Calculated properties

hexagonal KI (potassium iodide) in No. 194 | GGA-PBE | density ρ 2.41 g/cc | cohesive energy 2.55 eV atom⁻¹; vs observed: KI (B1, Fm-3m): density = 3.13 g/cm³; KI (Fm-3m): cohesive energy = 125.1 kcal/mol
Cs4PtCN2 in Cm | r²SCAN | density ρ 5.01 g/cc | decomposition energy (negative if stable) 30 meV per atom | cohesive energy 3.56 eV atom⁻¹
triclinic H<sub>5</sub>P<sub>3</sub>O<sub>10</sub> in No. 1, without spin polarization | r2SCAN+rVV10 | density ρ 2.34 g/cc | cohesive energy 4.60 eV atom⁻¹
cubic intermetallic NiPt<sub>6</sub>Be in No. 225 | r²SCAN | density ρ 18.26 g/cc | decomposition energy (negative if stable) 89 meV per atom | cohesive energy 5.50 eV atom⁻¹ | electronic DOS g(E<sub>F</sub>) 0.97 per eV per atom
triclinic LiLaAu<sub>2</sub>O<sub>5</sub> (lithium lanthanum gold oxide) in No. 1 | r²SCAN | density ρ 8.39 g/cc | decomposition energy (negative if stable) 80 meV per atom | cohesive energy 4.48 eV atom⁻¹
Cu3Au2O6 in C2 | r²SCAN | density ρ 8.22 g/cc | decomposition energy (negative if stable) 34 meV per atom | cohesive energy 3.70 eV atom⁻¹
monoclinic RbAu<sub>2</sub>Br<sub>7</sub> (rubidium gold bromide) in No. 5 | r2SCAN+rVV10 | density ρ 5.22 g/cc | decomposition energy (negative if stable) 52 meV per atom | cohesive energy 2.41 eV atom⁻¹
orthorhombic TaI<sub>4</sub>Br in No. 59 | r2SCAN+D4 | density ρ 4.62 g/cc | decomposition energy (negative if stable) 57 meV per atom
tetragonal ordered Mg<sub>0.5</sub>Zn<sub>0.5</sub>S in No. 122 | r²SCAN | density ρ 3.03 g/cc | decomposition energy (negative if stable) 25 meV per atom
orthorhombic intermetallic HfTiV in No. 74 | r²SCAN | density ρ 8.44 g/cc | decomposition energy (negative if stable) 96 meV per atom | cohesive energy 5.15 eV atom⁻¹ | electronic DOS g(E<sub>F</sub>) 1.32 per eV per atom
BePdF6 in R-3 | r²SCAN | density ρ 4.76 g/cc | decomposition energy (negative if stable) 68 meV per atom | cohesive energy 3.74 eV atom⁻¹
AcBr3 in P63/m | r2SCAN+rVV10 | density ρ 5.82 g/cc | decomposition energy (negative if stable) -432 meV per atom | cohesive energy 4.46 eV atom⁻¹; vs observed: density = 5.85 g/cm³ (printed as specific gravity)